Computed values

Calculations on delafossite CuAlO₂ (R3̄m) (temperature: 500) with r2SCAN meta-GGA yield a κL,c(500 K) from DFT (r2SCAN) + phonon BTE of 35.59 W/(m·K).